## tetragonal Al2PN [P-4m2]
GGA-PBEsol results
remark: doubtful
density of states within about 0.4 eV of the Fermi level: 0.097 states/eV per atom

## body-centered cubic lithium, substitutional yttrium atom (Y_Li), substitution level 1/54
PW91 results
density of states within about 0.4 eV of the Fermi level: 0.518 states/eV per atom